Formula & Space group & System & Functional & Remark & Result \\
\hline
BaBe$_{2}$(BO$_{3}$)$_{2}$ & Fddd & at 600 K & r2SCAN & - & frequency below which phonons contribute 50% of κ$_{L}$ 93 cm^-1; frequency below which phonons contribute 90% of κ$_{L}$ 601 cm^-1 \\
Sr5Cu2O8 & I4/mmm & - & HSE06 & - & optical permittivity ε$_{opt}$ 4.13; refractive index n 2.03; refractive index anisotropy (Δn) 0.285; reflectivity below the band gap 0.116; electronic polarizability volume 25.9 Å³ per formula unit \\
Tb$_{3}$SbO$_{7}$ & Cmcm & - & r2SCAN & without LO-TO splitting & highest Γ-point phonon frequency 787 cm^-1 \\
four-layer hexagonal BaRuO$_{3}$ & - & - & r2SCAN & may be too low, without LO-TO splitting & phonon cutoff frequency 621 cm^-1 \\
tetragonal TlS & I4/mcm & - & r2SCAN with spin–orbit coupling & The undoped crystal's own electrons and holes change the coefficient by 10 μV/K or more up to 10¹⁸ per cm³ at 600 K and up to 10¹⁹ at 900 K, and the second set's often at heavier doping and lower temperature too. Those values, of which some even have their sign reversed, hang on the gap, and on giving electrons and holes the same relaxation time. r2SCAN usually makes a gap too narrow. HSE06 gives these bands a gap of 1.04 eV & Seebeck tensor component S$_{aa}$ at room temperature without doping -54 μV/K; Seebeck tensor component S$_{aa}$ at 600 K without doping -44 μV/K; Seebeck tensor component S$_{aa}$ at 900 K without doping -33 μV/K; Seebeck tensor component S$_{cc}$ at room temperature without doping -767 μV/K; Seebeck tensor component S$_{cc}$ at 600 K without doping -451 μV/K; Seebeck tensor component S$_{cc}$ at 900 K without doping -339 μV/K \\
MnGa4 & Im-3m & at 300 K & r2SCAN & metallic, and in good metals electrons carry most of the heat; the lattice part leaves out scattering by electrons, so may be too high & κ$_{ph}$ 8.2 W/mK; κ$_{lat}$ without phonon-isotope scattering 8.3 W/mK; lattice thermal conductivity at a grain size of 100 nm 5.7 W/mK; lattice thermal diffusivity α$_{L}$ 3.7 mm²/s; constant-volume heat capacity 2.24 MJ/(m³ K); heat-capacity-weighted anharmonic phonon linewidth as a percentage of frequency 1.2 \\
Li$_{3}$BS$_{3}$ & Pnma & electrons & r2SCAN with spin–orbit coupling & - & peak τ-scaled power factor σS²/τ at room temperature 10 ×10¹⁰ W/(m K² s); peak τ-scaled power factor σS²/τ at 600 K 20 ×10¹⁰ W/(m K² s); peak τ-scaled power factor σS²/τ at 900 K 23 ×10¹⁰ W/(m K² s) \\
ScAlO$_{3}$ perovskite & Pnma & electrons & HSE06 with spin–orbit coupling & - & thermopower at 900 K for a doping level of 1e+18 cm⁻³ -842 μV/K; thermopower at 900 K for a doping level of 1e+19 cm⁻³ -644 μV/K; thermopower at 900 K for a doping level of 1e+20 cm⁻³ -446 μV/K; thermopower at 900 K for a doping level of 1e+21 cm⁻³ -250 μV/K \\
Na2ThF6 & P321, #150 & hole-type charge carriers & r2SCAN with spin–orbit coupling & The holes are so heavy that they may hop rather than move in bands, which the calculation assumes & thermopower at room temperature for a doping level of 1e+18 cm⁻³ 773 μV/K; thermopower at room temperature for a doping level of 1e+19 cm⁻³ 575 μV/K; thermopower at room temperature for a doping level of 1e+20 cm⁻³ 377 μV/K; thermopower at room temperature for a doping level of 1e+21 cm⁻³ 179 μV/K \\
CaLaAl3O7 & Cmm2 & - & r2SCAN & - & phonon cutoff frequency 947 cm^-1; frequency of the highest longitudinal optical (LO) mode at the Γ point 947 cm^-1; average phonon frequency ⟨ω⟩ 416 cm^-1; Debye temperature θ$_{D}$ from the average phonon frequency 798 K; maximum phonon gap 53 cm^-1; zero-point vibrational energy (ZPVE) 77.4 meV per atom \\
Ir2GaAl & P4/mmm & - & PBEsol with spin–orbit coupling & - & superconducting critical temperature T$_{c}$ at μ* = 0.10 0.00 K; superconducting critical temperature T$_{c}$ at μ* = 0.16 0.00 K \\
Mg2NiO3 & Immm & - & r2SCAN+U & - & calculated bandgap energy 4.00 eV \\